Calculated properties

crystal & space group & system & method & result \\
\hline
B3N2As & C222 & - & PET-MAD-S 1.6 (machine-learned potential) & lowest optical phonon frequency at Γ (imaginary shown as negative) 251.4 cm⁻¹; average κ$_{L}$ at 300 K 18.61 W/m·K; average lattice thermal conductivity of the isotopically pure crystal at 300 K 18.71 W/m·K \\
NiCu$_{2}$ & I4/mmm & -2.4% strain along the [110] axis, no transverse cell relaxation & DFT (r2SCAN) & lowest optical phonon frequency at Γ (imaginary shown as negative) 161.8 cm⁻¹ \\
TiMoSi & P4/nmm & - & PET-OMat-S (machine-learned potential) & lowest optical phonon frequency at Γ (imaginary shown as negative) 139.3 cm⁻¹ \\
TiSn$_{2}$S$_{3}$Se$_{3}$ & P3m1 & - & optB88-vdW & lowest optical phonon frequency at Γ (imaginary shown as negative) -30.71 cm⁻¹ \\